Calculated properties

We ran SevenNet-0 (machine-learned potential) on the (11-20) surface of Mn2SbBi (space group P-6m2) (6.3 Å film) and found that its surface energy is 0.78 J m⁻².

When a neutral aluminum-on-platinum antisite in fluorite-type PtAl2 (space group No. 225) (supercell size: 24 atoms) is calculated with r²SCAN, the DOS near EF (about ±0.4 eV) is 0.349 states/eV per atom.

We ran r²SCAN on copper substituting for chromium in hexagonal Cr1 N3 Sr3 (space group No. 176) (1 out of 4) and found that its energy of substitution is 2.70 eV.

When a neutral Mo-on-W antisite in WMoN2 (space group Pmm2) (32-atom cell, from the pure elements) is calculated with GGA-PBE, the energy of formation is -0.47 eV.

When the (001) facet of orthorhombic Cu2 Ni1 Sn1 (space group No. 63) (8.7 Å thick) is calculated with GGA-PBE, the calculated bandgap is 0.00 eV.

When titanium substituting for indium in cubic ordered Al0.25In0.75As (space group No. 215) (1 out of 12) is calculated with GGA-PBEsol, the net μ_spin per cell is 0.926 Bohr magnetons and the highest spin moment of any atom is 0.728 Bohr magnetons.

When the (0001) facet of hcp Ag (space group No. 194) (9.5 Å thick) is calculated with r²SCAN, the DOS near EF (about ±0.2 eV) is 0.281 states/eV per atom.

When the (100) surface of α-cristobalite SiO2 (space group P41212) (12.7 Å film) is calculated with GGA-PBE, the nearest-neighbor distance averaged over all atoms is 1.604 angstrom, the vertical distance between the film's topmost and bottommost nuclei is 12.14 angstrom and the shortest interatomic distance d_min is 1.538 angstrom.

We ran GGA-PBE on H substituting for O in K2TaBiO6 (space group Fm-3m) (1 in 18) and found that its lattice parameter a is 8.315 angstrom, its average nearest-neighbor distance at the 2-coordinate dopant site is 2.124 angstrom and its ΔV_atom/V_atom is 2.373 %.

We ran r²SCAN on the (10-11) surface of alpha-MoB2 (space group P6/mmm) (8.2 Å film) and found that its DOS near EF (about ±0.2 eV) is 0.454 states/eV per atom.

When MoFe2B4 (space group Immm) is calculated with BLYP, the DOS near EF (about ±0.2 eV) is 0.535 states/eV per atom, the spin polarization around the Fermi energy is -63.22 % and the highest spin moment of any atom is 0.703 Bohr magnetons.

When the (001) facet of B20 RuGe (space group No. 198) (9.8 Å thick) is calculated with rev-vdW-DF2, the electron work function is 4.86 eV.

We ran WC on the (10-10) surface of wurtzite ZnS (space group P63mc) (16.7 Å film) and found that its E_vac − E_VBM is 6.09 eV. In experiments on ZnS (phase not stated), the ionisation energy is 7.5 eV (photothreshold).

We ran GGA-PBE on tetragonal Al2 Y1 (space group No. 141) (remark: doubtful) and found that its DOS near EF (about ±0.4 eV) is 0.521 states/eV per atom.

We ran r²SCAN on a neutral nitrogen monovacancy (next to 3 Al and 1 Sc) in trigonal ordered Sc0.25In0.25Al0.5N (space group No. 156) (supercell size: 32 atoms) (remark: doubtful) and found that its net μ_spin per cell is 0.123 Bohr magnetons and its highest spin moment of any atom is 0.024 Bohr magnetons.

We ran MACE-MPA-0 (machine-learned potential) on rhombohedral ordered LaAl0.5Ga0.5O3 (space group No. 148) and found that its Hill-averaged shear modulus GH is 91.66 GPa, its Hill Young's modulus EH is 235.1 GPa, its highest phonon frequency at q = 0 for the cell used in the calculation is 687.6 cm^-1 and its energy of mixing ΔE_mix (reference states: LaGaO3 and LaAlO3, both in space group R-3c) is 3.048 meV atom⁻¹.

When lanthanum substituting for strontium in beta-SrSi2 (1 out of 10) is calculated with r²SCAN, the energy of substitution is -1.06 eV.

When a neutral germanium self-interstitial in hexagonal C1 Ge1 (space group No. 187) (36-atom cell, Ge-rich growth conditions) is calculated with r²SCAN (remark: doubtful: it includes the strain energy of another functional's geometry), the energy of formation is 7.59 eV.

We ran PBE+D3(BJ) on a neutral tin-on-sulfur antisite (next to 2 Ge and 1 Si) in monoclinic ordered Sn0.25Si0.25Ge0.5SSe (space group No. 6) (supercell size: 24 atoms) and found that its DOS near EF (about ±0.4 eV) is 0.242 states/eV per atom.

We ran PET-OMAD-S (machine-learned potential) on rhombohedral ordered AlAs0.8Sb0.2 (space group No. 160) (remark: without LO-TO splitting) and found that its highest optical phonon frequency at Γ is 370 cm^-1.

When the (10-10) facet of trigonal Ba1 Ca2 F6 (space group No. 164) (3.5 Å thick) is calculated with SevenNet-l3i5 (machine-learned potential), the surface energy is 0.39 J m⁻².

We ran optB86b-vdW on r-BN (space group No. 160) (remark: doubtful: it includes the strain energy of another functional's geometry) and found that its heat of formation is -1.38 eV per atom. Experiment gives it a formation enthalpy of -247.6 kJ/mol, or -1.283 eV/atom (r-BN (rhombohedral), 298 K, derived from measured w-BN to r-BN transformation enthalpy, transformation enthalpy calorimetry).

When nitrogen substituting for oxygen (4-fold site) in orthorhombic ordered Sn0.5Si0.5O2 (space group No. 65) (12.5% N-doped) is calculated with r²SCAN, the lattice parameter a is 6.272 angstrom, the b-axis lattice constant is 6.477 angstrom, the c lattice constant is 2.963 angstrom, the average nearest-neighbor distance at the 4-coordinate dopant site is 2.063 angstrom and the ΔV_atom/V_atom is 1.843 %.

When a neutral molybdenum monovacancy (site 1 of 2) in δ3-MoN (supercell size: 32 atoms) is calculated with GGA-PBE, the DOS near EF (about ±0.4 eV) is 0.439 states/eV per atom.

We ran GGA-PBEsol on the (110) facet of tetragonal Au1 Co1 Mn2 (space group No. 123) (6.3 Å thick) (remark: not the ground state) and found that its net magnetic moment μ is 2.30 μ_B/atom.

We ran SevenNet-l3i5 (machine-learned potential) on Ni2GeSi (space group Pmc21) (remark: without LO-TO splitting) and found that its highest optical phonon frequency at Γ is 347 cm^-1.

When the (100) facet of monoclinic B3 Ir2 (space group No. 12) (15.7 Å thick) is calculated with optB88-vdW, the electron work function is 5.28 eV.

When a neutral aluminum monovacancy in tetragonal ordered AgGa0.5Al0.5Se2 (space group No. 82) (relative to the pure elements, supercell of 32 atoms) is calculated with PBE+D3(BJ) (remark: doubtful: it includes the strain energy of another functional's geometry), the energy of formation is 3.55 eV.

We ran GGA-PBE on the (110) surface of PtPdSi (space group F-43m) (8.1 Å film) and found that its DOS near EF (about ±0.2 eV) is 0.465 states/eV per atom.

When Te substituting for Sb (site 2 of 2) in Ga2AsSb (space group R3m) (1 in 8) is calculated with r2SCAN+SOC (remark: doubtful), the DOS near EF (about ±0.4 eV) is 0.107 states/eV per atom.

When boron substituting for carbon in hexagonal C1 Li2 Se3 (space group No. 193) (25% B-doped) is calculated with LAK (remark: doubtful), the DOS near EF (about ±0.4 eV) is 0.201 states/eV per atom.

We ran revPBE on the (10-10) surface of AuAg (space group R-3m) (6.8 Å film) (remark: doubtful: it includes the strain energy of another functional's geometry) and found that its surface energy is 0.68 J m⁻².